Computed values

DD-RSH-CAM predicts that F replacing O (F_O) in β-Ga2O3 (C2/m, #12) (at the 4i position with 3 Ga nearest neighbours at 1.91 Å on average) has a F–Ga nearest-neighbour bond length for charge +1 of 1.93 Å and a F dopant offset from the lattice site at q = +1 of 0.12 Å.